{"compound": "orthorhombic RuAs2(101)/SnSe(010) [Cmcm]", "method": "r2SCAN+rVV10 with HSE06 band edges", "valence offset (film less substrate) [eV]": -0.20, "conduction offset (film less substrate) [eV]": 0.30}
{"compound": "MoTe2/PtSeS heterobilayer", "method": "r2SCAN+rVV10 with HSE06 band edges", "remark": "this method failed a lab check: barrier for holes", "hole barrier from the lower sheet into the upper [eV]": -1.442}
{"compound": "CuPd(110) in contact with olivine-structured BeAl2O4(101)", "method": "r2SCAN+rVV10 with HSE06 band edges", "electron barrier [eV]": 4.92}
{"compound": "orthorhombic Sr2Nb2O7(010) on half-Heusler NbFeSb(100)", "method": "r2SCAN+rVV10", "work of separation [J/m²]": 1.24, "shortest distance across [Å]": 1.95, "interface dipole [eV]": 0.14}
{"compound": "tetragonal SnO(001)/tetragonal CuAlSe2(110)", "method": "r2SCAN+rVV10 with HSE06 band edges", "valence offset (film less substrate) [eV]": 0.63, "conduction offset (film less substrate) [eV]": -1.44}
{"compound": "Cr3Si/Si(111) metal-semiconductor junction", "method": "r2SCAN", "interface energy [J/m²]": 1.51}
{"compound": "Pnma PtSi(101) on P-4m2 InGaSb2(100) [zincblende (110)]", "method": "r2SCAN+rVV10 with HSE06 band edges", "remark": "this method failed a lab check: a barrier's change between two metals on one substrate", "electron barrier [eV]": -0.24, "hole barrier [eV]": 0.35}
{"compound": "crystalline Ir3Rh on amorphous HfO2, interfacial oxygen 4.5 nm⁻²", "method": "r2SCAN", "remark": "a learned potential made the glass", "work function of the parted electrode [eV]": 6.190, "unrelaxed work of separation [J/m²]": 1.853}
{"compound": "YRh5/ZnO(000-1) metal-semiconductor junction", "method": "r2SCAN", "interface energy [J/m²]": -0.25}
{"compound": "amorphous Al2O3/InGaAs2", "method": "r2SCAN with hybrid band edges", "remark": "a learned potential made the glass; this method failed its lab check", "electron barrier [eV]": 3.103, "hole barrier [eV]": 3.626}
{"compound": "trigonal SrGeTeO6(11-20)/monoclinic Al2O3(100)", "method": "r2SCAN+rVV10 with HSE06 band edges", "valence offset (film less substrate) [eV]": -0.77, "conduction offset (film less substrate) [eV]": -2.17}
{"compound": "orthorhombic SrBi2Ta2O9(110) on hexagonal BeO(10-10)", "method": "r2SCAN+rVV10", "work of separation [J/m²]": 0.96, "shortest distance across [Å]": 1.58, "interface dipole [eV]": -0.61}
{"compound": "rhombohedral CaCO3(21-34)/triclinic In4Sn3O12(100)", "method": "r2SCAN+rVV10 with HSE06 band edges", "valence offset (film less substrate) [eV]": 0.32, "conduction offset (film less substrate) [eV]": 4.67}
{"compound": "Ga0.375In0.625P/In0.6875Ga0.3125As0.375P0.625 heterojunction grown on GaAs(001)", "method": "HSE06 + spin-orbit coupling", "electron barrier from the first layer into the second [eV]": -0.242, "hole barrier from the first layer into the second [eV]": -0.291, "calculated first layer's gap [eV]": 1.745, "calculated second layer's gap [eV]": 1.212}
{"compound": "trigonal Te(10-10) on orthorhombic FeSe2(101)", "method": "r2SCAN+rVV10", "work of separation [J/m²]": 0.45, "shortest distance across [Å]": 2.56, "interface dipole [eV]": -0.22}
{"compound": "hexagonal Hf(0001) on orthorhombic Sb2S3(100)", "method": "r2SCAN+rVV10", "remark": "this method failed a lab check: work of separation", "work of separation [J/m²]": 3.19}
{"compound": "tetragonal LaOBr(001) on fcc Ni(110)", "method": "r2SCAN+rVV10", "remark": "an idealized interface; this method failed its lab check", "inverse interface capacitance with relaxed ions [m²/F]": -0.5, "added equivalent oxide thickness with relaxed ions [Å]": -0.2}
{"compound": "cubic YP(100) on C15 YRh2(100)", "method": "r2SCAN+rVV10", "work of separation [J/m²]": 2.28, "shortest distance across [Å]": 2.26, "contact potential [eV]": -0.20}
{"compound": "Pm-3m SrTiO3(100) on Pnnm RuP2(101)", "method": "r2SCAN+rVV10", "work of separation [J/m²]": 1.42, "shortest distance across [Å]": 1.67, "interface dipole [eV]": -0.80}
{"compound": "Fm-3m ThP(100) on Pnma LaYO3(100)", "method": "r2SCAN+rVV10", "remark": "this method failed a lab check: work of separation", "work of separation [J/m²]": 1.49}
{"compound": "CrB-type NiB(010) on monoclinic As2S3(010)", "method": "r2SCAN+rVV10", "shortest distance across [Å]": 2.28, "interface dipole [eV]": 0.13}
{"compound": "tetragonal TiAl(110) on δ-ZnCl2(010)", "method": "r2SCAN+rVV10 with HSE06 band edges", "remark": "this method failed a lab check: a barrier's change between two metals on one substrate", "electron barrier [eV]": 1.56, "hole barrier [eV]": 4.01}
{"compound": "I-42d CuAlSe2(110) on F-43m BeTe(110)", "method": "HSE06", "valence offset (film less substrate) [eV]": -0.56}
{"compound": "B2 PrMg(100) on tetragonal ZrO2(001)", "method": "r2SCAN+rVV10", "shortest distance across [Å]": 2.28, "interface dipole [eV]": -1.24}